First-principles data

At the PBEsol level, Nb (Im-3m) (under [110] uniaxial tensile stress) (remark: the same calculation in r2SCAN missed its lab check; in r2SCAN an instability sets in before the peak) shows a theoretical tensile strength, taken at the first true-stress peak of 30.1 GPa.

At the a mean-field microkinetic model on r2SCAN+rVV10//rev-vdW-DF2 (worse than guessing on published processes) level, thermal atomic layer deposition of ruthenium on the Ru(0001) surface using Ru(acac)2(CO)2 followed by O2 and then NH3 (doses: 10 Pa for 2 s then 100 Pa for 10 s then 100 Pa for 10 s, with 5 s purges, acac: acetylacetonate) (remark: this model missed its lab check; the model has no sink for the precursor's carbon, so any that stays limits growth) shows a bottom of the ALD process temperature window, scan of 50–400 °C of 150 °C.

According to r2SCAN+rVV10, an O atom (bonded to Mo) of intact adsorbed MoO2Cl2 on bare anatase TiO2(101) (coverage 0.86 per nm²) (remark: partly dissociated, with a bond stretched by over 18%) has a r(O-Mo) of 1.67 angstrom and a height h above the top non-H atom of the adsorbate-free slab of 2.7 angstrom.

According to r2SCAN+rVV10, AlMe3 adsorbed on AlN(10-10), with one OH on each top Al and one H on each top N (coverage 1.08 × 10¹⁴ cm⁻², molecular state) (remark: the surface is metastable, as it has a lower form) has a sum of the net atomic Bader charges over the adsorbate of 0.02 e and a vacuum energy level shift on adsorption of 0.83 eV.

At the RPBE on r2SCAN+rVV10 geometries level, isolated Ru atom on defective free-standing ML 1T-HfSe2 (one V_Se, upper Se sublayer) (remark: the same calculation in r2SCAN+rVV10 missed its lab check; may not be converged) shows an Eb at the lowest-energy site, relative to the free atom (positive = bound) of 4.69 eV, an energy of the transition state for crossing the sheet, with the free atom as zero of -3.39 eV, a most favorable site energy, adatom on the perfect sheet as reference of -0.83 eV and a transition-state energy for passing through the sheet, relative to an adatom on the pristine sheet of 0.48 eV.

At the HSE06 level, the vacancy-Te pair (V_Si–Te_Si) in diamond cubic Si (Fd-3m) (spin-polarized, total moment 1 μB at charge state -1 and 0 μB at charge state -2) (remark: it has rearranged away from the named sites; such energies were too low in their lab check) shows an E_abs for electron photoemission to the conduction band from q = -2 (vertical) of 0.38 eV and a vertical optical emission energy, defect to valence band, charge -2 before capture of 0.76 eV.

At the HSE06 on r2SCAN geometries level, an O atom (bonded to 2 In and 2 Zn; 3.69 Å from the defect) at an O vacancy holding one H (charge +1; as H on metal; the missing O was bonded to 4 Zn; nearest metals Zn at 1.7 Å, Zn at 2.0 Å, Zn at 2.4 Å, Zn at 2.6 Å and Zn at 3.4 Å) in amorphous In-Zn-O with In:Zn = 1:3 (remark: such values missed their lab check; a learned potential made the glass; includes a lasting rearrangement of the glass) shows a ¹⁷O quadrupolar coupling constant C_Q of 2.07 MHz.

At the scalar-relativistic LDA level, an isolated pair of neutral N and Sn atoms (lowest electronic state found, relative to the separate atoms) (remark: not checked against measurements) shows an interatomic potential energy U(r) at r = 0.45 Å of 985.0 eV, an interatomic potential energy U(r) at r = 0.5 Å of 728.7 eV, an interatomic potential energy U(r) at r = 0.6 Å of 406.1 eV, an interatomic potential energy U(r) at r = 0.7 Å of 236.1 eV, an interatomic potential energy U(r) at r = 0.8 Å of 142.5 eV and an interatomic potential energy U(r) at r = 0.9 Å of 88.46 eV.

According to PBEsol+SOC + Landauer transport, the Σ35 (513)[11-2] symmetric tilt grain boundary in rock-salt TaC (remark: the same calculation in r2SCAN missed its lab check on pure metals' clean boundaries) has a RA product of 1.14 fΩ m², a mean electron reflection probability of 55.0 % and an area-normalized Landauer conductance of 0.4835 ×10¹⁵ S/m².

At the r2SCAN + Landauer transport level, Ag at the Σ17 (410)[001] symmetric tilt grain boundary in fcc Cu (substituting for Cu, 1.26 solute atoms per nm²) (remark: this method missed its lab check on pure metals' clean boundaries; may not be converged) shows a segregation-induced change in GB specific resistance of 0.009 fΩ m², a RA product of 0.138 fΩ m², a mean electron reflection probability of 13.6 % and an area-normalized Landauer conductance of 0.9813 ×10¹⁵ S/m².

According to optB88-vdW//r2SCAN+rVV10, the reaction C4H10N* → C4H9* + HN* at a full inhibitor layer of butylamine (bound by BuNH2 → C4H10N* + ½ H2; 5.9 per nm²) on pristine Mo(110) (1.54 nm² supercell) (remark: r2SCAN+rVV10 missed its lab check on layers' densities and losses; the products may lie far above their lowest places) has a ΔE_rxn to the adsorbed products of -0.05 eV.

At the RPBE//r2SCAN+rVV10 level, the reaction Hf(C2H5)2* + F* + Zn(C2H5)2(g) → Hf(C2H5)3* + ZnF(C2H5)(g) at a top Hf atom (originally bonded to already come out onto the surface, 6.3 Å from its site, and has 6 F) on fluorinated monoclinic HfO2(-111), with 18.3 F per nm² (in a rebuilt form of the surface, 1.31 nm² cell) (remark: not checked against measurements; the surface has many rebuilt forms, and lower ones may exist; the surface is metastable, as it has a lower form) shows a reaction energy of the ligand's uptake of 1.51 eV.

At the DD-PBE0 level, interstitial O in amorphous In-Ga-Zn-O with an In:Ga:Zn atomic ratio of 1:4:1 (peroxide site, bond lengths at q = 0: O–In 2.19 and 2.19 Å on one end, O–Ga 1.87 Å and O–In 2.27 Å on the other, EF = EC, μ_O = ½E(O2)) (remark: a learned potential made the glass; not checked against measurements, and a related check on crystals missed; one site in one model; includes a lasting rearrangement of the glass) shows an E_f (q = -2) of -3.35 eV.

At the transition-state theory on rev-vdW-DF2//r2SCAN+rVV10 (no better than guessing on published processes) level, the initial uptake of (1-ethyl-1,4-cyclohexadiene)(ethylbenzene)ruthenium after the inhibitor bis(dimethylamino)dimethylsilane (100 Pa; a layer with a one-molecule gap in each cell wherever it stays) on bare TiN(100) surface relative to an amorphous Si3N4 surface with NH2 and NH densities of 4.3 and 4.3 nm⁻² (10 Pa precursor partial pressure) (remark: this method missed its lab check on sticking probabilities; first steps on ideal surfaces, not a film's selectivity; one patch of a glass that a learned potential made; the limits are for a further step that takes 1 s or no time; the slab has a lower form; this approach missed its lab check on selectivity; uptake on Si3N4 is rough; uptake on TiN(100) is rough) shows a lower limit of the base-10 logarithm of the rate of uptake on TiN(100) relative to that on Si3N4 at 150 °C of 5.5, a lower limit of the base-10 logarithm of the rate of uptake on TiN(100) relative to that on Si3N4 at 250 °C of 4.7, a lower limit of the base-10 logarithm of the rate of uptake on TiN(100) relative to that on Si3N4 at 350 °C of 4.2, an upper estimate of the log10 relative uptake rate, TiN (100) versus Si3N4, at 150 °C of 11.6, an upper estimate of the log10 relative uptake rate, TiN (100) versus Si3N4, at 250 °C of 8.9 and an upper estimate of the log10 relative uptake rate, TiN (100) versus Si3N4, at 350 °C of 7.2.

At the r2SCAN level, an O atom (bonded to 2 Ga and 2 Zn; to 2 Ga and 1 Zn without the defect; 3.15 Å from the defect) at an O vacancy (charge 0; the missing O was bonded to 2 Ga and 1 Zn; nearest metals Ga at 1.6 Å, Ga at 1.6 Å, Zn at 2.9 Å, Zn at 3.4 Å and Zn at 3.4 Å) in amorphous Ga-Zn oxide (Ga:Zn = 1:2) (remark: such values missed their lab check; a learned potential made the glass; includes a lasting rearrangement of the glass) shows a ¹⁷O quadrupolar coupling constant C_Q of -3.17 MHz and an asymmetry parameter of the nuclear quadrupole interaction of 0.89.

According to DD-r2SCAN, Cd on Si's site in zinc-blende SiGe (F-43m) (an ordered alloy, net spin 2 μB at charge 0 and 1 μB at charge -1) (remark: the spin is unsure) has a configuration coordinate displacement ΔQ for the 0/-1 transition of 1.68 amu^½ Å and a ΔR_max between charge states 0 and -1 of 0.07 angstrom.